Computed values

formula & case & method & remark & avg. N-Cu ICOHP (fcc hollow, added N bonded to 3 Cu) [eV] & average ICOBI(N–Cu) (added N at fcc site, bound to 3 Cu) \\
\hline
Cu(111) surface carrying 1.5 adsorbed nitrogen atoms per nm², with no termination before adsorption & 0.66 nm² cell & r²SCAN+rVV10 & from a provisional projection & -3.48 & 0.46 \\